Relaxed structures from a DFT study of XeF2 adsorbed on GaN(0001), with OH on three in four of the top Ga atoms and H2O on the rest

They can include metastable forms and reference structures, such as a clean host or a free molecule. Learned potentials proposed many of the starting structures, and made any amorphous part.

A slab (F2Ga48H24N48O12Xe), relaxed in r2SCAN+rVV10 with the first 57 atoms held:
135
Lattice="11.0056 0 0 -5.5028 9.5311 0 0 0 33" pbc="T T F"
H 1.828 0.011 5
H -0.904 1.588 5.001
H 1.827 3.166 5.001
H 7.331 3.188 5
H 4.599 4.765 5.001
H 7.33 6.343 5
H 1.828 6.365 5.001
H -0.904 7.942 5.001
H 1.827 9.52 5.001
N 7.339 0.003 6.021
N 4.586 1.588 5.954
N 10.085 1.588 6.021
N 1.836 3.18 6.021
N 7.339 3.174 6.02
N -0.917 4.766 5.954
N 4.582 4.765 6.021
N -3.667 6.357 6.02
N 1.836 6.351 6.021
N -0.921 7.942 6.021
N 4.586 7.942 5.954
N -3.667 9.528 6.02
Ga 3.708 0.068 6.604
Ga 0.917 1.588 6.64
Ga 6.341 1.589 6.604
Ga 3.708 3.109 6.604
Ga -1.795 3.245 6.604
Ga 0.839 4.766 6.604
Ga 6.42 4.765 6.64
Ga -1.795 6.286 6.604
Ga 3.708 6.422 6.604
Ga 0.917 7.942 6.64
Ga 6.342 7.943 6.604
Ga 3.708 9.463 6.603
N 3.668 0 8.56
N 9.171 0 8.56
N 0.917 1.589 8.56
N 6.42 1.589 8.56
N -1.834 3.177 8.56
N 3.668 3.177 8.56
N 0.917 4.766 8.56
N 6.42 4.766 8.56
N -1.834 6.354 8.56
N 3.668 6.354 8.56
N -4.586 7.943 8.56
N 0.917 7.943 8.56
Ga 1.834 0 9.198
Ga 7.337 0 9.198
Ga -0.917 1.589 9.198
Ga 4.586 1.589 9.198
Ga 1.834 3.177 9.198
Ga 7.337 3.177 9.198
Ga -0.917 4.766 9.198
Ga 4.586 4.766 9.198
Ga -3.668 6.354 9.198
Ga 1.834 6.354 9.198
Ga -0.917 7.943 9.198
Ga 4.586 7.943 9.198
N -0.913 1.6 11.132
N 4.582 1.591 11.148
N 1.835 3.174 11.144
N 7.335 3.164 11.141
N -0.915 4.777 11.14
N 4.591 4.77 11.146
N 7.338 6.339 11.137
N 1.83 6.355 11.144
N -0.912 7.943 11.144
N 4.583 7.955 11.138
N -3.669 9.524 11.131
N 1.825 9.526 11.146
Ga 9.166 0.022 11.774
Ga 0.918 1.576 11.777
Ga 6.412 1.581 11.81
Ga -1.832 3.192 11.785
Ga 3.671 3.181 11.786
Ga 0.913 4.764 11.791
Ga 6.431 4.75 11.795
Ga -1.837 6.36 11.802
Ga 3.667 6.367 11.769
Ga 0.915 7.938 11.815
Ga 6.424 7.931 11.771
Ga -1.838 9.528 11.789
N 9.173 0.044 13.714
N 0.93 1.567 13.71
N -1.83 3.207 13.711
N 6.432 4.728 13.739
N 0.919 4.754 13.742
N -1.848 6.365 13.745
N 3.68 6.386 13.716
N 6.42 7.916 13.704
N -1.85 9.527 13.722
N 6.397 1.565 13.765
N 3.672 3.202 13.753
N 0.919 7.921 13.768
Ga 1.825 3.162 14.303
Ga 4.604 4.791 14.298
Ga 4.594 7.985 14.273
Ga -0.902 1.634 14.359
Ga 4.558 1.577 14.386
Ga 7.355 3.144 14.402
Ga -0.927 4.781 14.4
Ga 1.848 6.336 14.389
Ga 7.332 6.337 14.39
Ga -0.933 7.949 14.4
Ga -3.673 9.506 14.371
Ga 1.842 9.514 14.389
O 4.18 1.663 16.194
O -0.648 1.879 16.166
O 1.901 2.871 16.225
O 7.566 2.997 16.218
O -0.828 5.136 16.199
O 4.615 5.084 16.212
O 2.208 6.156 16.189
O 6.943 6.304 16.195
O -1.001 8.192 16.213
O 4.666 8.28 16.192
O -3.998 9.402 16.192
O 2.139 9.522 16.215
H 2.742 2.305 16.387
H 3.76 5.568 16.435
H 5.451 5.626 16.423
H 5.55 8.778 16.372
H 7.34 2.086 16.465
H 9.522 2.193 16.544
H 1.084 2.366 16.475
H 3.88 8.82 16.454
H 4.261 0.796 16.624
H 1.455 5.76 16.648
H -3.373 8.783 16.598
H -0.94 4.347 16.738
H 7.512 5.719 16.713
H -0.961 7.337 16.665
H 1.464 9.008 16.678
F 6.365 4.847 18.67
Xe 5.557 3.019 18.817
F 4.763 1.189 19.005

A slab (F2Ga48H24N48O12Xe), relaxed in r2SCAN+rVV10 with the first 57 atoms held:
135
Lattice="11.0056 0 0 -5.5028 9.5311 0 0 0 33" pbc="T T F"
H 1.828 0.011 5
H -0.904 1.588 5.001
H 1.827 3.166 5.001
H 7.331 3.188 5
H 4.599 4.765 5.001
H 7.33 6.343 5
H 1.828 6.365 5.001
H -0.904 7.942 5.001
H 1.827 9.52 5.001
N 7.339 0.003 6.021
N 4.586 1.588 5.954
N 10.085 1.588 6.021
N 1.836 3.18 6.021
N 7.339 3.174 6.02
N -0.917 4.766 5.954
N 4.582 4.765 6.021
N -3.667 6.357 6.02
N 1.836 6.351 6.021
N -0.921 7.942 6.021
N 4.586 7.942 5.954
N -3.667 9.528 6.02
Ga 3.708 0.068 6.604
Ga 0.917 1.588 6.64
Ga 6.341 1.589 6.604
Ga 3.708 3.109 6.604
Ga -1.795 3.245 6.604
Ga 0.839 4.766 6.604
Ga 6.42 4.765 6.64
Ga -1.795 6.286 6.604
Ga 3.708 6.422 6.604
Ga 0.917 7.942 6.64
Ga 6.342 7.943 6.604
Ga 3.708 9.463 6.603
N 3.668 0 8.56
N 9.171 0 8.56
N 0.917 1.589 8.56
N 6.42 1.589 8.56
N -1.834 3.177 8.56
N 3.668 3.177 8.56
N 0.917 4.766 8.56
N 6.42 4.766 8.56
N -1.834 6.354 8.56
N 3.668 6.354 8.56
N -4.586 7.943 8.56
N 0.917 7.943 8.56
Ga 1.834 0 9.198
Ga 7.337 0 9.198
Ga -0.917 1.589 9.198
Ga 4.586 1.589 9.198
Ga 1.834 3.177 9.198
Ga 7.337 3.177 9.198
Ga -0.917 4.766 9.198
Ga 4.586 4.766 9.198
Ga -3.668 6.354 9.198
Ga 1.834 6.354 9.198
Ga -0.917 7.943 9.198
Ga 4.586 7.943 9.198
N -0.914 1.604 11.136
N 1.836 3.174 11.143
N 7.337 3.163 11.145
N -0.918 4.772 11.145
N 4.584 4.771 11.138
N 7.341 6.343 11.131
N 1.826 6.355 11.142
N -0.913 7.941 11.146
N 4.584 7.956 11.136
N -3.666 9.525 11.129
N 1.826 9.525 11.149
N 4.589 1.59 11.151
Ga 9.168 0.023 11.776
Ga 0.92 1.576 11.775
Ga 6.419 1.578 11.819
Ga -1.833 3.191 11.803
Ga 3.672 3.178 11.783
Ga 0.912 4.763 11.792
Ga 6.425 4.757 11.773
Ga -1.836 6.357 11.807
Ga 3.663 6.369 11.763
Ga -4.579 7.932 11.766
Ga 0.914 7.937 11.818
Ga -1.835 9.528 11.791
N 3.66 -0.001 13.725
N 9.182 0.043 13.715
N 0.933 1.566 13.704
N 3.675 3.196 13.748
N 6.414 4.744 13.7
N 0.917 4.75 13.74
N 3.673 6.389 13.707
N 6.425 7.92 13.697
N 6.415 1.561 13.786
N -1.836 3.203 13.751
N -1.852 6.358 13.752
N 0.916 7.92 13.77
Ga 1.83 3.16 14.303
Ga 4.596 4.794 14.279
Ga 4.6 7.979 14.263
Ga -0.895 1.625 14.367
Ga 4.567 1.577 14.39
Ga 7.336 3.168 14.382
Ga -0.918 4.784 14.423
Ga 1.846 6.334 14.391
Ga 7.317 6.338 14.381
Ga -0.936 7.946 14.403
Ga -3.669 9.508 14.368
Ga 1.856 9.503 14.409
O 4.29 1.677 16.215
O -0.556 1.815 16.168
O 1.917 2.856 16.218
O 7.428 3.312 16.211
O -0.668 5.108 16.209
O 4.585 5.069 16.196
O 2.194 6.1 16.188
O 6.963 6.234 16.195
O -1.017 8.199 16.216
O 4.679 8.227 16.185
O 2.244 9.338 16.206
O -3.955 9.37 16.19
H 1.086 2.344 16.445
H 2.751 2.315 16.408
H 3.702 5.525 16.409
H 5.389 5.65 16.391
H 3.851 8.738 16.424
H 5.54 8.736 16.382
H 7.368 5.412 16.519
H 4.357 0.785 16.595
H -1.2 2.39 16.6
H 6.608 2.991 16.607
H 1.444 5.657 16.614
H -3.302 8.76 16.566
H -0.935 7.345 16.665
H 1.577 8.832 16.69
H -1.165 4.574 16.842
F -1.595 3.247 18.481
Xe 8.279 1.614 18.87
F 7.177 0.003 19.252

A slab (F2Ga48H24N48O12Xe), relaxed in r2SCAN+rVV10 with the first 57 atoms held:
135
Lattice="11.0056 0 0 -5.5028 9.5311 0 0 0 33" pbc="T T F"
H 1.828 0.011 5
H -0.904 1.588 5.001
H 1.827 3.166 5.001
H 7.331 3.188 5
H 4.599 4.765 5.001
H 7.33 6.343 5
H 1.828 6.365 5.001
H -0.904 7.942 5.001
H 1.827 9.52 5.001
N 7.339 0.003 6.021
N 4.586 1.588 5.954
N 10.085 1.588 6.021
N 1.836 3.18 6.021
N 7.339 3.174 6.02
N -0.917 4.766 5.954
N 4.582 4.765 6.021
N -3.667 6.357 6.02
N 1.836 6.351 6.021
N -0.921 7.942 6.021
N 4.586 7.942 5.954
N -3.667 9.528 6.02
Ga 3.708 0.068 6.604
Ga 0.917 1.588 6.64
Ga 6.341 1.589 6.604
Ga 3.708 3.109 6.604
Ga -1.795 3.245 6.604
Ga 0.839 4.766 6.604
Ga 6.42 4.765 6.64
Ga -1.795 6.286 6.604
Ga 3.708 6.422 6.604
Ga 0.917 7.942 6.64
Ga 6.342 7.943 6.604
Ga 3.708 9.463 6.603
N 3.668 0 8.56
N 9.171 0 8.56
N 0.917 1.589 8.56
N 6.42 1.589 8.56
N -1.834 3.177 8.56
N 3.668 3.177 8.56
N 0.917 4.766 8.56
N 6.42 4.766 8.56
N -1.834 6.354 8.56
N 3.668 6.354 8.56
N -4.586 7.943 8.56
N 0.917 7.943 8.56
Ga 1.834 0 9.198
Ga 7.337 0 9.198
Ga -0.917 1.589 9.198
Ga 4.586 1.589 9.198
Ga 1.834 3.177 9.198
Ga 7.337 3.177 9.198
Ga -0.917 4.766 9.198
Ga 4.586 4.766 9.198
Ga -3.668 6.354 9.198
Ga 1.834 6.354 9.198
Ga -0.917 7.943 9.198
Ga 4.586 7.943 9.198
N 1.847 0 11.137
N -0.915 1.591 11.131
N 4.592 1.593 11.15
N 1.837 3.172 11.141
N 7.333 3.175 11.13
N -0.922 4.771 11.13
N 4.586 4.755 11.145
N 7.333 6.34 11.127
N 1.834 6.363 11.142
N 4.581 7.943 11.137
N -0.911 7.952 11.144
N 1.823 9.52 11.139
Ga 3.685 0.012 11.837
Ga 9.158 0.009 11.791
Ga 0.918 1.581 11.791
Ga 6.427 1.587 11.828
Ga 3.672 3.168 11.839
Ga 9.163 3.181 11.791
Ga 0.913 4.77 11.774
Ga 6.42 4.754 11.811
Ga 3.673 6.345 11.799
Ga -1.837 6.367 11.79
Ga -4.58 7.935 11.763
Ga 0.912 7.941 11.842
N 9.165 0.011 13.711
N 0.918 1.569 13.721
N 6.474 1.585 13.73
N -1.835 3.19 13.702
N 0.897 4.78 13.696
N 6.429 4.756 13.733
N 3.691 6.34 13.736
N -1.845 6.37 13.705
N 6.426 7.922 13.685
N 3.668 0.02 13.762
N 3.636 3.172 13.775
N 0.911 7.918 13.788
Ga 4.601 7.949 14.294
Ga -0.924 1.604 14.389
Ga 1.791 3.186 14.367
Ga -0.928 4.776 14.373
Ga -3.656 6.341 14.394
Ga 1.847 6.334 14.392
Ga -3.675 9.512 14.359
Ga 7.291 0 14.519
Ga 7.314 3.172 14.511
Ga 4.627 4.695 14.457
Ga -0.914 8.006 14.531
Ga 4.618 1.592 14.684
F 5.544 0.165 15.694
F 5.494 3.067 15.663
O -0.621 1.723 16.177
O 8.018 3.155 16.221
O 1.691 3.344 16.198
O -0.92 4.942 16.19
O 2.041 6.23 16.216
O 6.904 6.165 16.164
O -1.518 7.604 16.218
O 4.685 8.192 16.189
O -3.782 9.266 16.198
O 2.541 9.354 16.217
O 4.402 5.27 16.291
O 3.523 1.61 16.358
H 3.531 5.789 16.414
H -1.244 6.688 16.445
H -3.175 8.532 16.42
H 5.514 8.684 16.425
H 3.798 8.756 16.379
H 2.909 0.837 16.49
H 2.892 2.396 16.47
H 0.863 2.9 16.479
H -1.641 4.354 16.502
H 9.543 2.003 16.577
H 1.545 5.466 16.555
H 5.216 5.768 16.552
H 7.285 3.158 16.846
H -3.393 6.436 16.756
H 1.867 9.152 16.875
Xe 6.009 1.496 19.024

A slab (Ga48H24N48O12), relaxed in r2SCAN+rVV10 with the first 57 atoms held:
132
Lattice="11.0056 0 0 -5.5028 9.5311 0 0 0 29" pbc="T T F"
H 1.828 0.011 5
H -0.904 1.588 5.001
H 1.827 3.166 5.001
H 7.331 3.188 5
H 4.599 4.765 5.001
H 7.33 6.343 5
H 1.828 6.365 5.001
H -0.904 7.942 5.001
H 1.827 9.52 5.001
N 7.339 0.003 6.021
N 4.586 1.588 5.954
N 10.085 1.588 6.021
N 1.836 3.18 6.021
N 7.339 3.174 6.02
N -0.917 4.766 5.954
N 4.582 4.765 6.021
N -3.667 6.357 6.02
N 1.836 6.351 6.021
N -0.921 7.942 6.021
N 4.586 7.942 5.954
N -3.667 9.528 6.02
Ga 3.708 0.068 6.604
Ga 0.917 1.588 6.64
Ga 6.341 1.589 6.604
Ga 3.708 3.109 6.604
Ga -1.795 3.245 6.604
Ga 0.839 4.766 6.604
Ga 6.42 4.765 6.64
Ga -1.795 6.286 6.604
Ga 3.708 6.422 6.604
Ga 0.917 7.942 6.64
Ga 6.342 7.943 6.604
Ga 3.708 9.463 6.603
N 3.668 0 8.56
N 9.171 0 8.56
N 0.917 1.589 8.56
N 6.42 1.589 8.56
N -1.834 3.177 8.56
N 3.668 3.177 8.56
N 0.917 4.766 8.56
N 6.42 4.766 8.56
N -1.834 6.354 8.56
N 3.668 6.354 8.56
N -4.586 7.943 8.56
N 0.917 7.943 8.56
Ga 1.834 0 9.198
Ga 7.337 0 9.198
Ga -0.917 1.589 9.198
Ga 4.586 1.589 9.198
Ga 1.834 3.177 9.198
Ga 7.337 3.177 9.198
Ga -0.917 4.766 9.198
Ga 4.586 4.766 9.198
Ga -3.668 6.354 9.198
Ga 1.834 6.354 9.198
Ga -0.917 7.943 9.198
Ga 4.586 7.943 9.198
N -0.914 1.604 11.132
N 4.584 1.592 11.146
N 1.836 3.175 11.146
N 7.334 3.163 11.14
N -0.915 4.772 11.144
N 4.589 4.771 11.143
N 7.341 6.342 11.134
N 1.826 6.357 11.15
N -0.908 7.944 11.147
N 4.586 7.952 11.134
N -3.67 9.527 11.131
N 1.826 9.521 11.147
Ga 3.665 -0.001 11.786
Ga 9.17 0.02 11.768
Ga 0.916 1.579 11.78
Ga 6.416 1.577 11.808
Ga -1.837 3.189 11.793
Ga 3.672 3.18 11.783
Ga 0.912 4.764 11.798
Ga 6.431 4.752 11.783
Ga -1.833 6.36 11.797
Ga 3.665 6.368 11.767
Ga -4.58 7.932 11.768
Ga 0.916 7.94 11.835
N 3.651 0.006 13.716
N 9.184 0.039 13.697
N 0.925 1.574 13.712
N -1.844 3.202 13.73
N 6.43 4.738 13.721
N -1.842 6.366 13.736
N 3.679 6.386 13.711
N 6.425 7.918 13.703
N 6.404 1.563 13.76
N 3.675 3.203 13.75
N 0.917 4.751 13.755
N 0.921 7.928 13.804
Ga 1.831 3.16 14.311
Ga 4.605 4.796 14.283
Ga 4.597 7.983 14.268
Ga -0.906 1.627 14.365
Ga 4.568 1.579 14.375
Ga 7.342 3.152 14.394
Ga -0.932 4.785 14.401
Ga 1.853 6.333 14.408
Ga 7.339 6.342 14.371
Ga -0.944 7.958 14.408
Ga -3.675 9.512 14.368
Ga 1.858 9.527 14.416
O 4.275 1.666 16.203
O -0.642 1.926 16.165
O 1.97 2.839 16.227
O 7.494 2.981 16.222
O -0.908 5.138 16.204
O 4.728 5.052 16.198
O 2.305 6.098 16.174
O 7.018 6.242 16.196
O -1.228 8.209 16.199
O 4.656 8.271 16.186
O -3.982 9.415 16.189
O 2.245 9.48 16.215
H 2.837 2.306 16.381
H 5.589 5.583 16.378
H 3.843 8.812 16.421
H 5.525 8.773 16.375
H 1.189 2.298 16.495
H 3.89 5.535 16.462
H 4.328 0.767 16.571
H 7.613 0.834 16.584
H 9.525 2.168 16.583
H -3.285 5.726 16.617
H -3.313 8.818 16.561
H 6.634 2.98 16.66
H -0.806 4.326 16.712
H 1.558 5.852 16.729
H -1.023 7.405 16.695
